Calculated properties

Calculations on Cr on La's site in hexagonal La2O3 (P-3m1) (net spin 0 μB at charge +3 and 1 μB at charge +2) with r²SCAN (remark: this method missed its lab check) yield a trap level E$_t$ − E$_v$ (3+/2+) of 0.73 eV and a trap depth E$_c$ − E$_t$ (3+/2+) of 3.49 eV.
Calculations on the reaction Al(EtCp)Cl2* → Al(EtCp)Cl* + Cl* on Al/Ru-terminated RuAl(110) with rev-vdW-DF2 (remark: this method missed its lab check) yield an apparent activation energy relative to the gas-phase reactant of -3.04 eV.
Calculations on Au diffusion along the Σ11 (113)[1-10] symmetric tilt grain boundary in fcc Cu with RPBE (remark: the same calculation in r2SCAN missed its lab check) yield an energy difference between substitutional Au and the most stable state of Au there of 0.00 eV and a ΔE(Au_Cu–V_Cu) vs. the lowest-energy Au configuration there of 0.71 eV.
With GGA-PBEsol, we obtain for the band of the antisymmetric Si-H stretch of SiH2 bonded to C and Si (one mode per cell) at the reacting site after the step Si2H6(g) → Si2H5* + H* (at the two atoms of one dimer (bare Si and bare C)) on bare Si(001) slab with the (2×1) reconstruction (simulation cell of 2.4 nm²) (remark: not checked against measurements; the product may have lower forms) an infrared intensity per cell for polarization perpendicular to the surface of 0.3 km/mol.
Calculations on Sr on Hf's site next to interstitial H in monoclinic HfO2 (P21/c) (charge 0, spin 1/2, about C1 symmetry, nucleus: Hf with 7 O at 2.02 to 2.44 Å, 2.03 Å from the atom with the most spin) with HSE (remark: this charge is never the stable one) yield a site spin magnetisation (Voronoi-cell integration) of -0.015 electrons, an integrated s spin density inside the atomic PAW sphere of -0.001 electrons, a PAW-sphere p spin population of the atom of -0.001 electrons and a N$_d$↑ − N$_d$↓ in the atom's PAW sphere of -0.015 electrons.
Calculations on the reaction Ge-Se + H2S → Ge-SH + H-Se of one molecule with one Ge-Se bond in GeSe$_2$ in the amorphous state (at a single Ge–Se bond (length 2.38 Å) picked for a low-lying product, the Ge attacked having 4 Se bonded and the Se leaving having 2 Ge, angled 81° to the bond, molecule beside it, pre-reaction) with r²SCAN+rVV10 (remark: a learned potential made the glass) yield a Ge(attacked)–Se(leaving) distance of 2.38 Å, a distance of the molecule's sulfur atom from the attacked germanium atom of 3.79 Å, a distance between the attacking molecule's sulfur and the transferring hydrogen of 1.35 Å and a Se(leaving)–H(transferred) distance of 3.02 Å.
Calculations on Ga$_{i}$ in N2 Ta1 Ti1 (I4$_1$/amd, #141) (alloy with ordered site occupancies) with optB86b-vdW on r²SCAN geometries (remark: not checked against measurements; it pushes an atom of N off its site) yield a dissolution energy of Ga, referenced to bulk Ga of 9.30 eV.
With HSE, we obtain for the C$_{N}$–Va$_{O}$ complex in sinoite (Si$_2$N$_2$O) (lowest-energy configuration for each charge state) (remark: not checked against measurements) a minimum eigenvalue of the elastic dipole tensor P(q = +1), electron chemical potential at the VBM (positive for a defect that expands the host) of 0.3 eV, a middle principal elastic dipole moment at charge +1, Fermi level at VBM (sign convention: positive expands the crystal) of 10.1 eV and a maximum eigenvalue of the elastic dipole tensor P$_{ij}$ for q = +1 and E$_F$ = E$_{VBM}$ (positive = expansive) of 12.9 eV.
Calculations on defect complex of an oxygen vacancy and an added hydrogen atom near the a-Al$_2$O$_3$/a-SiO$_2$ heterointerface (z = 5.2 Å into amorphous Al$_2$O$_3$, with z = 0 at interface 1) with HSE (remark: one site in one model; a metastable level; the glass itself may hold the carrier; this method missed its lab check) yield a (0/-1) charge transition level above the VBM of amorphous Al$_2$O$_3$ of 4.69 eV.
Calculations on sphalerite-structure GaN:(Li,Nb) with 4.17 at.% Li and 4.17 at.% Nb relative to all cations (zero external stress, random alloy modelled by one Ga$_{44}$Li$_2$Nb$_2$N$_{48}$ SQS) with LDA (remark: the same calculation in HSE06 missed its lab check) yield a calculated bandgap energy (counting any defect levels) of 0.60 eV.
Calculations on an O atom (bonded to 1 Ga and 2 Zn; to 1 In, 1 Ga and 2 Zn without the defect; 1.64 Å from the defect) at interstitial H (charge +1; as a hydroxyl; nearest metals Ga at 2.5 Å, Ga at 2.5 Å, Zn at 2.6 Å, In at 2.7 Å and In at 2.7 Å) in amorphous In-Ga-Zn oxide (In:Ga:Zn = 2:1:2) with HSE06 on r²SCAN geometries (remark: such values missed their lab check; a learned potential made the glass; includes a lasting rearrangement of the glass) yield a ¹⁷O quadrupole coupling constant (C_Q) of -4.42 MHz.
With HSE, we obtain for an O dangling bond (backed by one Ge) with added H near the interface of GeO2 on Ge(001) (z = 5.0 Å into amorphous GeO$_2$, with z = 0 at interface 2) (remark: one site in one model; a lower structure may be missing; not checked against measurements) an energy gained by binding H, relative to interstitial H 5.0 Å into a-GeO$_2$, for E$_F$ at the Ge valence-band edge of 2.95 eV, an E$_B$ for H relative to H_i 5.0 Å into a-GeO$_2$ (E$_F$ at Ge midgap, E$_B$ > 0 bound) of 2.95 eV and a binding energy of H relative to an interstitial H 5.0 Å into the amorphous GeO$_2$, E$_F$ at the conduction-band minimum of Ge (positive = bound) of 2.57 eV.
With r²SCAN, we obtain for TaSi2 (P6222) (C40 structure, in tension along [0001], other stresses relaxed) (remark: this method missed its lab check; in r2SCAN an instability sets in before the peak) an ideal tensile strength (first maximum of the true stress) of 38.1 GPa and an ideal strength to Young's modulus ratio of 0.086.
With r²SCAN ΔSCF on HSE06 geometries, we obtain for an In atom (bonded to 5 O at 2.08 to 2.44 Å; 2.4 Å from the defect's centre; 6.0 Å into the amorphous InGaZnO4 from the other interface) at an O vacancy with added F (charge +1; 6.0 Å into the amorphous InGaZnO4 from the interface) in a stack of amorphous InGaZnO$_4$ capped with amorphous Al$_2$O$_3$ (remark: atoms' shifts narrowly missed their lab check; one small model of the interface; includes a wider rearrangement of the stack) an In 3d core-level shift relative to the same atom in the defect-free structure of 0.31 eV.
With LAK on r²SCAN geometries, we obtain for a Ga atom (bonded to 4 O; 3.01 Å from the defect) at an O vacancy holding one H (charge -1; as H on metal; the missing O was bonded to 1 In, 1 Ga and 2 Zn; nearest metals Zn at 1.9 Å, Zn at 2.0 Å, Ga at 2.2 Å, In at 2.2 Å and Ga at 3.4 Å) in amorphous In-Ga-Zn oxide (In:Ga:Zn = 1:4:1) (remark: such values missed their lab check; a learned potential made the glass; metals trap two of the electrons, and in HSE06 such forms are almost never as stable as charge +1; includes a lasting rearrangement of the glass) a C_Q (e²qQ/h) of ⁷¹Ga of 9.9 MHz.
With rev-vdW-DF2//r²SCAN+rVV10, we obtain for the removal of one surface atom as GeCl(g) on one-OH-one-H-per-dimer Ge(100)-(2×1) with all OH on the same side of the row, after 0.8 nm⁻² of the OH is displaced by Cl (cell area 1.28 nm²) (remark: not checked against measurements; an upper bound) a removal energy at the easiest site found, with any ligands taken from the surface of 4.32 eV.
Calculations on an O atom (neighbours Ga at 1.81 Å (which has 4 O), Zn at 1.90 Å (4 O), Zn at 2.00 Å (3 O); 3.02 Å from the defect) at an O vacancy (charge 0; the missing O was bonded to 2 In, 1 Ga and 1 Zn; nearest metals Zn at 1.4 Å, In at 1.8 Å, In at 2.3 Å, Ga at 2.7 Å and Ga at 3.8 Å) in In-Ga-Zn oxide (amorphous, 2:3:1 metal atomic ratio) (1 eV smearing, energy calibration from the experimental ZnO peak position) with r²SCAN with half a core hole (remark: such values missed their lab check; a learned potential made the glass) yield an onset energy of the oxygen K-edge NEXAFS spectrum at the 0.25 Mb level of 532.04 eV, a centre of gravity of the oxygen K-edge X-ray absorption spectrum over 528–548 eV of 538.92 eV, a position of the 1st of 3 absorption peaks at the O K edge of 536.2 eV, an E$_{peak}$ (O K-edge XAS, 2nd of 3 peaks) of 540.4 eV and an O K-edge photoabsorption peak location (no. 3 of 3) of 545.3 eV.
Calculations on an O atom (bonded to 1 In, 1 Ga and 1 Zn; 3.78 Å from the defect) at interstitial H (charge -1; as H on metal; nearest metals In at 1.8 Å, Ga at 2.5 Å, Zn at 2.7 Å, In at 3.0 Å and Ga at 3.1 Å) in In-Ga-Zn oxide (amorphous, 3:2:1 metal atomic ratio) with r²SCAN (remark: such values missed their lab check; a learned potential made the glass; usually not the lowest form at this charge; the sign means little, as η is near 1) yield a ¹⁷O quadrupole coupling constant (C_Q) of 5.22 MHz and an asymmetry η$_Q$ of the quadrupole coupling tensor of 0.94.
Calculations on the etch step *Al + *OH + HF(g) → *Al-F + H2O(g) (HF turning OH into H2O; once the site has reacted with 1 HF) on unterminated a-Al$_2$O$_3$ slab (at a site with one Al that starts bonded to O at 1.78, O at 1.79, O at 1.86, O at 1.89 and O at 1.89 Å, 1.11 nm² cell) with r²SCAN+rVV10 (remark: one patch of a glass that a learned potential made) yield an E$_{HOMO}$ − E$_{vac}$ of the slab before reaction of -7.47 eV and an energy of the lowest unoccupied state of the initial slab, referenced to vacuum of -3.07 eV.
Calculations on a ferroelectric Pca2_1 ZrO$_2$(111) film sandwiched between Ru(0001) electrodes under short-circuit conditions (6 cation planes thick, hcp Ru strained to fit the film, abrupt single-domain model, polarization counted from cubic fluorite, with 1/2 H added for each outermost cation at its top interface, polarized toward the top interface, at the interface that the polarization points toward) with r²SCAN+rVV10 (remark: not checked against measurements) yield an areal density of Zr(film)–Ru(electrode) contacts of 28.4 per nm², a minimum d(Zr–Ru) across the interface (film Zr, electrode Ru) of 3.00 Å and a ⟨d⟩ of Zr(film)–Ru(electrode) contacts of 3.41 Å.
Calculations on the transition state for N diffusion into Al/Rh-terminated RhAl(110) (1.3 N/nm², most stable surface site ↔ most stable subsurface site within the top 2.15 Å) with rev-vdW-DF2 yield a lower frequency of the two N modes orthogonal to the reaction coordinate in a rigid host of 580 1/cm and a N vibrational frequency (higher of two transverse modes, frozen lattice) of 665 1/cm.
Calculations on an O atom (bonded to 1 H at 0.96 Å, 1 Al at 1.91 Å and 1 In at 2.11 Å; bonded to the added H; 0.6 Å into the amorphous In3GaZn2O8 from the interface) at an In vacancy with added 2 H (charge -1; 2.0 Å into the amorphous In3GaZn2O8 from the interface) in a stack of amorphous In$_3$GaZn$_2$O$_8$ capped with amorphous Al$_2$O$_3$ with HSE06 ΔSCF (remark: atoms' shifts narrowly missed their lab check; one small model of the interface) yield an O 1s core-level shift with respect to the mean binding energy in the interior of a-In$_3$GaZn$_2$O$_8$ without the defect of 1.10 eV.
Calculations on a Zn atom (bonded to 4 O; 3.05 Å from the defect) at an O vacancy (charge +2; the missing O was bonded to 1 In and 3 Zn; nearest metals Zn at 2.5 Å, In at 2.8 Å, Zn at 2.9 Å, Zn at 3.0 Å and Zn at 3.1 Å) in amorphous oxide of In and Zn in the atomic ratio 1:2 with r²SCAN (remark: such values missed their lab check; a learned potential made the glass) yield a C_Q(⁶⁷Zn) of 18.1 MHz and an asymmetry η$_Q$ of the quadrupole coupling tensor of 0.28.
Calculations on a surface O atom (bonded to Zn and Ga, and to Sn of the adsorbate; 0.5 Å below the adsorbate-free surface's top heavy atom) beside the adsorbed product of the step O-Sn(iPr)(NMe2)2* + H2O → O-Sn(iPr)(NMe2)(OH)* + HNMe2 (earlier: Sn(iPr)(NMe2)3 binds at O-H and loses NMe2 as HNMe2) on amorphous InGaZnO$_4$ with 6.9 OH groups/nm² (at a coverage of 0.86/nm²) with HSE06 ΔSCF on r²SCAN+rVV10 geometries (remark: its lab check passed, but had no case like this; one small patch, and a learned potential made the glass; the surface is metastable, as it has a lower form; the product may have lower forms) yield an E$_B$(O 1s) (adsorbate-free surface E$_{vac}$ = 0, calibrated to one experimental line) of 534.73 eV and an O 1s chemical shift referenced to the substrate's own O 1s line of 0.19 eV.
Calculations on rhodium diffusing by the vacancy mechanism in N1 Nb1 (P-6m2, #187) (occupying the N lattice site, associated with a missing N atom) with r²SCAN (remark: not checked against measurements) yield an impurity–vacancy binding energy (positive if attractive) of 0.93 eV.
Calculations on the aqueous cleavage of the Ti-N bond of Ti(NH2)3-NHTi(NH2)3 (a cluster model of a nitrogen-rich nitride of Ti) by OH⁻ (3 further explicit waters, etchant at 1 mol/L, hydrolysis) with LC-ωPBE-D3(BJ)/SMD//B3LYP-D4 (remark: this method missed its lab check; the metal has fewer neighbors than in many solids, so may react far more easily than its film; the metal may hold too few waters; ωB97M-V's barriers on metals are below measured ones; forms with a further bridge, which can be much lower, were left out) yield a log10 of the pseudo-first-order Eyring rate constant per bond in s⁻¹ at 25 °C and 1 mol/L etchant of 7.3.
With HISS, we obtain for Mg on Al's site next to a vacancy of Al in wurtzite AlN (P63mc) (net spin 1 μB at charge +1 and 2 μB at charge 0, in a metastable form at charge 0) (remark: one charge is never the lowest (negative U); the same atoms are lower as another defect; the spin is unsure; may be a broken-symmetry spin state) a ΔQ (+1/0) of 1.48 amu^½ Å and a maximum ionic displacement between the +1 and 0 charge states of 0.20 Å.
Calculations on interstitial H near the interface of Si3N4 on the polar faces of Al0.25Ga0.75N (2.0 Å into the amorphous Si3N4 from interface 2, the N face, (000-1), of Al0.25Ga0.75N against Si3N4, bonded to 1 N at charge +1, bonded to 1 N at charge -1, Fermi level at the VBM of Al0.25Ga0.75N, against H2 molecules) with r²SCAN (remark: one site in one model; the defect moves or rebonds away from this site; the H stays a proton, with its electrons on the stack's own atoms; not checked against measurements) yield a formation energy, charge state 0 of 0.04 eV.
Calculations on the reaction AsH2C(CH3)3(g) + Cl* → AsHC(CH3)3* + HCl(g) (exchange with a surface group; the molecule's H atom bonds to the surface group's Cl atom, and the rest of the molecule stays on the surface) at a surface Ga atom on otherwise unpassivated GaSb(110) surface (adjacent Sb-H group, surface supercell of 1.58 nm²) with transition-state theory on HSE06-D3(BJ)//r²SCAN+rVV10 (remark: not checked against measurements; the products lie above the transition state) yield a base-10 logarithm of the rate constant (s⁻¹) at 400 °C, with the adsorbed state as the initial state of 4.5, a base-10 logarithm of the rate constant (s⁻¹) at 550 °C, with the adsorbed state as the initial state of 6.1 and a base-10 logarithm of the rate constant (s⁻¹) at 700 °C, with the adsorbed state as the initial state of 7.3.
With r²SCAN, we obtain for interstitial H (charge -1) in amorphous In-Ga-Zn oxide (In:Ga:Zn = 5:1:3) (remark: not checked against measurements; a learned potential made the glass; with the core hole its sign may differ; some sites include a lasting rearrangement of the glass; most sites probably have a lower form) an initial-state O 1s ΔBE scatter (1σ) among 24 sites, each averaged over O within 4 Å of the defect, relative to the same atoms without the defect of 0.09 eV.
Calculations on an O atom (bonded to 2 In and 2 Zn; 3.69 Å from the defect) at an O vacancy with one H 2.5 Å away (charge -1; as H on metal; the missing O was bonded to 3 In; the metals nearest to the vacant site are In at 1.9 Å, In at 2.2 Å, In at 2.4 Å, In at 2.5 Å and Ga at 3.6 Å) in In-Ga-Zn oxide (amorphous, 5:1:6 metal atomic ratio) with r²SCAN (remark: not checked against measurements; a learned potential made the glass; it may ionize in a larger cell; metals trap two of the electrons, and in HSE06 such forms are almost never as stable as charge +1; includes a lasting rearrangement of the glass; without the cell's charged background, about 0.2 eV higher per unit of positive charge; with the core hole its sign may differ) yield an initial-state chemical shift of the O 1s binding energy from its mean in the defect-free film of -0.21 eV and an O 1s binding energy shift in the initial-state approximation, relative to the same atom without the defect of -0.01 eV.
With r²SCAN, we obtain for fluorine at the (10-13)[1-210] symmetric tilt grain boundary in hcp ruthenium (0.67 nm² per solute atom) (remark: only its sign was checked against measurements; the host has moments that may be an artifact) a change in ideal work of separation per segregant atom, Rice-Wang thermodynamic model, segregant remaining at its as-fractured site (negative if embrittling) of -2.94 eV and a change in work of separation per unit area (solute left in its as-cleaved position) of -0.71 J/m².